Simulation summary

Formula, Case, Theory, Remark, Result
one Cd atom on free-standing monolayer 1H-MoSe2 with a vacancy of one Mo and all its six Se neighbours, -, rev-vdW-DF2 on r2SCAN+rVV10 geometries, the same calculation in r2SCAN+rVV10 missed its lab check; the empty opening is metastable, "depth of the deepest binding site below the free-atom energy (positive if bound) 3.06 eV; ΔE at the most stable site, relative to an adatom on the defect-free sheet -2.89 eV"
organosilicate glass (SiCOH) with 25% of its bridges as Si-CH₂-Si (Si₃₂C₁₆O₄₈H₃₂ model), "reaction Si-O + CH3OH → Si-OCH3 + H-O of one molecule with one Si-O bond, at a typical Si–O–Si linkage of 143°, breaking bond 1.62 Å, target Si bonded to 3 O and 1 C, leaving O to 2 Si", rev-vdW-DF2 on r2SCAN+rVV10 geometries, "barely checked against measurements; the glass is a bond-switching model; probably about 0.2 eV too low, to judge by coupled cluster on molecules; a higher saddle may lie on the way", TS energy (relative to the isolated molecule and bare glass) 1.67 eV; transition-state energy above the molecule's lowest state beside the bond 2.23 eV